With TASK, we obtain for a Si-centred dangling bond with O₂Si back-bonds near the interface of SiO₂ grown on Si(110) (depth in a-SiO₂ = 1.4 Å, relative to interface 1) (remark: one site in one model; one charge is only metastable; the same calculation in HSE06 missed its lab check) a (0/-1) charge transition level above the Si VBM of 1.44 eV.